First-principles data

r2SCAN gives tetragonal Ta4SiP (P4/mcc) an interband imaginary permittivity ε″ at 3 eV of 19 and an interband imaginary permittivity ε″ at 5 eV of 12.